{"formula": "Zn2HgK3F9", "sg": "#164", "xc": "r2SCAN shifted to the HSE06 gap", "direct absorption onset at α = 1 μm⁻¹ [eV]": 5.27, "calculated absorption threshold measured from the band-gap energy [eV]": 1.04, "direct absorption onset at α = 10 μm⁻¹ [eV]": 6.39, "α_dir(589 nm) [per μm]": 0.00, "ideal solar cell efficiency η (thickness L = 0.5 μm, direct absorption) [%]": 0.0}
{"formula": "Fe2Y2Si2B", "sg": "#12", "xc": "r²SCAN", "bulk elastic modulus [GPa]": 101}
{"formula": "MnCd4Te4Se", "sg": "#82", "xc": "r2SCAN+rVV10", "atomic volume [Å³/atom]": 32.6}
{"formula": "Sn2PbGeTe4", "sg": "#10", "xc": "r2SCAN+rVV10", "electron band mass [m₀]": 0.15}
{"formula": "Bi5La8As", "sg": "#82", "xc": "r2SCAN+rVV10", "La-5d N(EF) per eV per La atom": 1.31, "La-4f N(EF) per eV per La atom": 0.10, "Bi-6s N(EF) per eV per Bi atom": 0.008, "Bi-6p N(EF) per eV per Bi atom": 0.11, "As-4s N(EF) per eV per As atom": 0.008, "As-4p N(EF) per eV per As atom": 0.095}
{"formula": "PuNpI6", "sg": "#15", "xc": "r2SCAN+rVV10", "abs(m_spin) on Np (SOC) [μB]": 3.70, "abs(m_spin) on Pu (SOC) [μB]": 4.78, "net spin magnetic moment including spin–orbit interaction [μB per formula unit]": 8.76}
{"formula": "Ni2I3Cl", "sg": "C2/m", "xc": "r2SCAN+U+rVV10", "electric field gradient Vzz at Cl [×10²¹ V/m²]": -5.88, "asymmetry parameter η of the Cl EFG tensor": 0.30, "absolute value of eQV_zz/h at the chlorine nucleus [MHz]": 11.6, "position of the highest-frequency peak in the chlorine NQR spectrum [MHz]": 5.89}
{"formula": "RuMnHf2", "sg": "#123", "xc": "r²SCAN", "N(EF) including spin-orbit coupling [per eV per atom]": 0.69, "atomisation energy per atom including spin-orbit effects [eV per atom]": 5.78}
{"formula": "V4MnNiO12", "sg": "#5", "xc": "HSE", "largest unsigned sphere-projected magnetic moment among manganese sites [μB]": 4.12, "largest unsigned sphere-projected magnetic moment among nickel sites [μB]": 1.72}
{"formula": "ZnCu6RhSr2", "sg": "#12", "xc": "r²SCAN", "reflectivity at 450 nm [%]": 58, "reflectivity at 550 nm [%]": 56, "reflectivity at 633 nm [%]": 59, "reflectivity at 650 nm [%]": 59}
{"formula": "RuY4Ge8", "sg": "#25", "xc": "r²SCAN", "ε2 at 3 eV excluding the intraband (Drude) term": 15, "ε2 at 5 eV excluding the intraband (Drude) term": 9.6}
{"formula": "Pd2Au2Zn3", "sg": "C2/m", "xc": "r²SCAN", "electronic density of states at the Fermi level N(EF) [per eV per atom]": 0.23}